When O-precovered W(110) (θ_O = 0.5 ML, 2×1, threefold hollows) after F adsorption to a coverage of 14.2 nm⁻² (cell area 1.13 nm²) is calculated with r2SCAN+rVV10 (remark: a rebuilt layer, which a real surface needn't reach; from a provisional projection), the pre-modification mean ICOHP of intact back-bonds to O and W at surface W sites that receive 1 added F is -2.68 eV and the average ICOHP of intact back bonds to O and W after modification, for surface W bonded to 1 added F is -2.71 eV.

We ran binary-encounter-Bethe (BEB) theory on G0W0 levels//ωB97X-D3(BJ) on gaseous NiH(dmamp) (name: (1-dimethylamino-2-methyl-2-propoxo)hydridonickel) (remark: not checked against measurements) and found that its total ionisation cross section σ_ion for 10 eV electrons is 0.227 Å², its total ionisation cross section σ_ion for 12 eV electrons is 0.981 Å², its total ionisation cross section σ_ion for 15 eV electrons is 2.94 Å², its total ionisation cross section σ_ion for 20 eV electrons is 7.65 Å², its total ionisation cross section σ_ion for 30 eV electrons is 15.0 Å² and its total ionisation cross section σ_ion for 50 eV electrons is 21.9 Å².

When C2H5 adsorbed on Mo(110) precovered with 1.7 PhEt per nm² (1.75 nm² cell, PhEt: ethylbenzene) is calculated with rev-vdW-DF2 (remark: the search may have missed a lower arrangement of the layer), the minimum bond length from adsorbed-species carbon to surface molybdenum is 2.26 Å, the minimum bond length from adsorbed-species hydrogen to surface molybdenum is 2.09 Å, the longest intra-adsorbate C-H bond length is 1.15 Å and the d(C–C) in the adsorbate is 1.52 Å.

We ran r2SCAN ΔSCF on r2SCAN+rVV10 geometries on a surface O atom (bonded to 3 La, and to Al of the adsorbate; 0.7 Å below the adsorbate-free surface's top heavy atom) beside the adsorbed product of the step O-H* + AlEt3 → O-AlEt2* + C2H6 on hydroxylated hexagonal La2O3(0001) (10.0 OH/nm²) (surface coverage 0.83 nm⁻²) (remark: its lab check passed, but had no case like this; one of several forms of this termination; the surface is metastable, as it has a lower form; the substrate's O line converged slowly; the product may have lower forms; a little less sure, as it converged slowly) and found that its O 1s chemical shift referenced to the substrate's own O 1s line is 0.66 eV and its final-state term of ΔEB(O 1s) relative to the substrate peak is 0.54 eV.

We ran LAK on r2SCAN geometries on an In atom (bonded to 6 O; 3.52 Å from the defect) at interstitial H (charge -1; as H on metal; nearest metals In at 1.8 Å, Zn at 1.9 Å, Ga at 2.3 Å, In at 2.6 Å and In at 3.5 Å) in amorphous multicomponent oxide with In, Ga and Zn cations in a mole ratio of 2:3:1 (remark: such values missed their lab check, which had only other elements; a learned potential made the glass; usually not the lowest form at this charge; includes a lasting rearrangement of the glass) and found that its quadrupole coupling constant C_Q of ¹¹⁵In is 246 MHz.

We ran PBEsol on HSE06 geometries on Cl on O's site next to Ta on Zr's site in monoclinic ZrO2 (P21/c) (charge -1, spin 1/2, on the O site with 3 Zr at a mean 2.09 Å, about C1 symmetry, nucleus: Zr with 6 O at 2.03 to 2.26 Å and 1 Cl at 2.60 Å, 3.64 Å from the atom with the most spin) (remark: hardly checked against measurements for such a metal; this charge is never the stable one; the isotropic part is numerically unsure by about 3 MHz; the isotropic part lacks core polarization) and found that its isotropic hyperfine parameter a for zirconium-91 is -17.0 MHz.

We ran r2SCAN-D4//rev-vdW-DF2 on solid Fe(C11H23ClGeN2)(CO)4 (C11H23ClGeN2 has SMILES CC(C)[N]1C(C(C)(C)C)=[N+](C(C)C)[Ge-]1[Cl]) (orthorhombic molecular crystal in Pbca with 8 formula units in the unit cell) (remark: the same calculation in rev-vdW-DF2 missed its lab check on differences between like compounds) and found that its energy of sublimation in the static-lattice approximation is 115.5 kJ mol⁻¹, its sublimation enthalpy at 298 K from the static energy with a −2RT correction is 110.5 kJ mol⁻¹ and its dispersion component (D4) of the static energy of sublimation is 71.4 kJ mol⁻¹.

When cyclo[CCHCH2CHCHCHCHCH]/θ-CuAl2(101), Al/Cu termination is calculated with rev-vdW-DF2 (remark: this method missed its lab check), the ΔE_form (ref. CH4(g) and H2(g)) is 8.93 eV.